Calculated properties

## Si(100)-(2×1) with the dangling bond of every dimer atom saturated by one Cl, surface Cl atom (bonded to Hf of the adsorbate; 2.5 Å above the adsorbate-free surface's top heavy atom) beside reacted Hf(MeCp)2Me(OMe) (split into C13H17ClHfO (with Cl from the slab, with no bond to the surface) and CH3 (on Si)), 0.42 nm⁻² coverage
HSE06 ΔSCF on r2SCAN+rVV10 geometries results
remark: its lab check passed, but had no case like this; other products may be lower
core-level Cl 2p3/2 binding energy (from the vacuum level of the adsorbate-free surface, calibrated to one measured line): 203.13 eV

## F-terminated amorphous HfO₂ (6.7 F nm⁻²), Cl atom (bonded to Al, and to Hf of the surface) of intact adsorbed AlMe2Cl, 0.84 nm⁻² coverage
r2SCAN ΔSCF on r2SCAN+rVV10 geometries results
remark: its lab check passed, but had no case like this; one small patch, and a learned potential made the glass; the surface is metastable, as it has a lower form
core-level Cl 2p3/2 binding energy (from the vacuum level of the adsorbate-free surface, calibrated to one measured line): 204.70 eV

## AlN (101̄0) face with all top aluminum sites singly occupied by NH₂ and all top nitrogen sites singly occupied by hydrogen, Cl atom (bonded to B) of intact adsorbed BCl3, 1.08 nm⁻² coverage
HSE06 ΔSCF on r2SCAN+rVV10 geometries results
remark: its lab check passed, but had no case like this
core-level Cl 2p3/2 binding energy (from the vacuum level of the adsorbate-free surface, calibrated to one measured line): 203.25 eV

## bare monoclinic ZrO2(-111), Cl atom (bonded to Al) of intact adsorbed AlCl3, coverage 0.75 per nm²
PBEsol ΔSCF on r2SCAN+rVV10 geometries results
remark: its lab check passed, but had no case like this; at best metastable, as a reacted form is lower
core-level Cl 2p3/2 binding energy (from the vacuum level of the adsorbate-free surface, calibrated to one measured line): 204.04 eV

## fluorine-passivated anatase TiO₂(101), 5.2 terminal + 5.2 bridging F per nm², Cl atom (in Cl2MoO2; bonded to Mo; one of 2 alike) of reacted MoO2Cl2 (turned into Cl2FMoO2 (with F from the slab, on F and Ti)), 0.86 nm⁻² coverage
HSE06 ΔSCF on r2SCAN+rVV10 geometries results
remark: its lab check passed, but had no case like this; other products may be lower
core-level Cl 2p3/2 binding energy (from the vacuum level of the adsorbate-free surface, calibrated to one measured line): 205.60 eV

## clean (111) surface of copper, Cl atom (bonded to In, and to Cu of the surface; one of 3 alike) of intact adsorbed InCl3, 1.14 nm⁻² coverage
PBEsol ΔSCF on r2SCAN+rVV10 geometries results
remark: its lab check passed, but had no case like this; at best metastable, as a reacted form is lower
core-level Cl 2p3/2 binding energy (from the Fermi level, calibrated to one measured line): 197.85 eV

## ZnO(101̄0) (wurtzite), fluorinated, 11.9 F per square nanometre, Cl atom (bonded to Hf; Cl-Hf 2.33 Å) of intact adsorbed HfCl4, 0.75 nm⁻² coverage
r2SCAN ΔSCF on r2SCAN+rVV10 geometries results
remark: its lab check passed, but had no case like this; the surface is metastable, as it has a lower form; at best metastable, as a reacted form is lower; a bond of the surface opens
core-level Cl 2p3/2 binding energy (from the vacuum level of the adsorbate-free surface, calibrated to one measured line): 204.97 eV

## clean CoSi₂(111) surface with Si–Co–Si trilayer termination, Cl atom (bonded to W, and to Si of the surface; one of 2 alike) of intact adsorbed WOCl4, 0.91 nm⁻² coverage
r2SCAN ΔSCF on r2SCAN+rVV10 geometries results
remark: its lab check passed, but had no case like this; partly dissociated, with a bond stretched by over 18%; at best metastable, as a reacted form is lower
core-level Cl 2p3/2 binding energy (from the Fermi level, calibrated to one measured line): 198.69 eV